Computed values

| formula | system | method | remark | quadrupole coupling C_Q of ¹⁷O [MHz] |
|---|---|---|---|---|
| amorphous InGaZnO4 | O atom (bonded to 1 In, 1 Ga and 1 Zn; 3.55 Å from the defect) at interstitial H (charge -1; as a hydroxyl; nearest metals Ga at 2.4 Å, Ga at 2.4 Å, Zn at 2.6 Å, Zn at 3.1 Å and Zn at 3.1 Å) | LAK on r²SCAN geometries | such values missed their lab check; a learned potential made the glass; metals trap two of the electrons, and in HSE06 such forms are almost never as stable as charge +1; includes a lasting rearrangement of the glass; the sign means little, as η is near 1 | -2.72 |